[HSE06 hybrid DFT] monoclinic O2Zr [P2_1/c], selenium-on-oxygen substitution, charge +3, spin 1/2, on the O site with 3 Zr at a mean 2.09 Å, about C1 symmetry, nucleus: Zr with 7 O at 2.03 to 2.30 Å and 1 Se at 3.54 Å, 3.54 Å from the atom with the most spin (remark: this charge is never the stable one; the isotropic part is numerically unsure by about 3 MHz; the isotropic part lacks core polarization): isotropic component of the ⁹¹Zr hyperfine tensor = -4.49 MHz